First-principles data

ordered In0.75Al0.25P0.25As0.75 (R3m), -1.5% uniaxial deformation along [1-100] by DFT-r2SCAN → energy relative to the unstrained structure 1.658 meV atom⁻¹, uniaxial normal stress (compression negative) -1.337 GPa
AlCuNiZr (F-43m), +0.75% isotropic strain within the (001) plane by DFT-HSE06 → theoretical VBM–CBM gap 0.00 eV
ordered Cd0.5Hg0.5S (P-4m2) by DFT-PBEsol → atomic volume 25.2 Å³ per atom
AlCdPSe (R3m) by DFT-PBEsol → static relative permittivity 10.8